RbC2N2I3 in Pmmn, Te substituting for I (1-fold site), 1 in 12; HSE06; energy of substitution: 0.99 eV
Y3ScO6 in R-3, S substituting for O (site 2 of 2), 1 in 24; r2SCAN+rVV10; energy of substitution: 3.17 eV
Cl3InK in No. 146, gallium-for-indium substitution (Ga_In) (site 1 of 2), 1 of 8 replaced; SCAN+rVV10 (remark: doubtful: it includes the strain energy of another functional's geometry); energy of substitution: 0.39 eV
L12 AuCu3 in No. 221, zinc-for-gold substitution (Zn_Au), 1 of 8 replaced; PET-OMat-S (machine-learned potential); energy of substitution: 0.03 eV
BaCuIrNi in No. 160, cobalt-for-iridium substitution (Co_Ir), 1 of 8 replaced; MACE-MPA-0 (machine-learned potential); energy of substitution: 0.78 eV
AlB2N3 in No. 6, antimony-for-nitrogen substitution (Sb_N) (site 4 of 6), 1 of 36 replaced; r2SCAN; energy of substitution: 10.22 eV
Al2PAs in P1, S substituting for As (site 4 of 4), 1 in 8; PBEsol (remark: doubtful: it relaxed to a cell whose proportions differ from the given one's by over 8%); energy of substitution: 0.05 eV
AuBi2Cu5Sn4 in No. 156, silicon-for-bismuth substitution (Si_Bi) (next to 6 Cu), 1 of 6 replaced; optPBE-vdW; energy of substitution: 0.38 eV
NbO in No. 221, lead-for-niobium substitution (Pb_Nb), 1 of 12 replaced; r2SCAN+SOC; energy of substitution: 4.36 eV
B11 AgTi, manganese-for-titanium substitution (Mn_Ti), 1 of 16 replaced; MACE-MPA-0 (machine-learned potential); energy of substitution: 0.60 eV
CuAl2-type FeGe2, sodium-for-germanium substitution (Na_Ge), 1 of 16 replaced; r2SCAN; energy of substitution: 0.45 eV
Bi2Sb4Te9 in No. 156, lead-for-antimony substitution (Pb_Sb) (site 2 of 4), 1 of 12 replaced; vdW-DF-C09; energy of substitution: -0.19 eV
Ag2In2STe3 in No. 5, phosphorus-for-sulfur substitution (P_S), 1 of 4 replaced; PBEsol; energy of substitution: 1.24 eV
orthorhombic CdP2, aluminum-for-cadmium substitution (Al_Cd), 1 of 8 replaced; BLYP (remark: doubtful: it includes the strain energy of another functional's geometry); energy of substitution: 0.17 eV
Al2S4Sr in No. 66, zinc-for-aluminum substitution (Zn_Al), 1 of 12 replaced; HSE06 (remark: doubtful: it includes the strain energy of another functional's geometry); energy of substitution: 3.30 eV
InGa4As2Sb3 in Cm, Se substituting for Sb (next to 4 Ga), 1 in 9; HSE06 (remark: doubtful); energy of substitution: 0.19 eV
MoSSe3Ta in No. 156, antimony-for-sulfur substitution (Sb_S) (next to 3 Mo), 1 of 6 replaced; MS-PBEl (remark: doubtful: it includes the strain energy of another functional's geometry); energy of substitution: 1.95 eV
Ag3Al4Sr2Zn in No. 21, cadmium-for-silver substitution (Cd_Ag) (4-fold site), 1 of 9 replaced; PBEsol; energy of substitution: 0.13 eV
BaCuPt in No. 187, lanthanum-for-barium substitution (La_Ba), 1 of 8 replaced; PBEsol; energy of substitution: -0.68 eV
Ba6IrO2 in No. 12, lanthanum-for-barium substitution (La_Ba) (next to 3 O), 1 of 18 replaced; r2SCAN+SOC (remark: doubtful: it includes the strain energy of another functional's geometry); energy of substitution: -0.72 eV
As4Ga4In3P3 in No. 160, cadmium-for-indium substitution (Cd_In) (next to 4 As), 1 of 9 replaced; r2SCAN; energy of substitution: 0.77 eV
CoLa in No. 166, nickel-for-cobalt substitution (Ni_Co), 1 of 14 replaced; MS-PBEl (remark: doubtful: it includes the strain energy of another functional's geometry); energy of substitution: -0.48 eV
LaYPt2 in Amm2, Zr substituting for La, 1 in 6; GAM (remark: doubtful: it relaxed to a cell whose proportions differ from the given one's by over 8%); energy of substitution: 0.68 eV
L12 InPt3 in No. 221, magnesium-for-indium substitution (Mg_In), 1 of 8 replaced; PBEsol; energy of substitution: -0.74 eV
CoY2Zn in No. 225, nickel-for-cobalt substitution (Ni_Co), 1 of 8 replaced; PBEsol; energy of substitution: -0.55 eV
HgPbSn2Te4 in No. 47, copper-for-tin substitution (Cu_Sn), 1 of 8 replaced; PBEsol; energy of substitution: 1.20 eV
RhV7 in No. 229, gold-for-rhodium substitution (Au_Rh), 1 of 4 replaced; HSE06 (remark: doubtful: it includes the strain energy of another functional's geometry); energy of substitution: 1.58 eV
Ba5BiSn2 in No. 69, phosphorus-for-bismuth substitution (P_Bi), 1 of 4 replaced; PET-OMAD-S (machine-learned potential); energy of substitution: 0.54 eV
full-Heusler Ni2SnTi, antimony-for-tin substitution (Sb_Sn), 1 of 8 replaced; TM (remark: doubtful: it includes the strain energy of another functional's geometry); energy of substitution: 0.16 eV
S6TiZr2 in No. 164, phosphorus-for-sulfur substitution (P_S) (site 2 of 3), 1 of 24 replaced; vdW-DF2 (remark: doubtful); energy of substitution: 2.57 eV
In2Te3 in P1, Al substituting for In (4-fold site), 1 in 14; rMS-RPBEl (remark: doubtful: it includes the strain energy of another functional's geometry); energy of substitution: -0.41 eV
CaIrO4 in No. 14, platinum-for-iridium substitution (Pt_Ir), 1 of 4 replaced; PBEsol (remark: doubtful); energy of substitution: 1.39 eV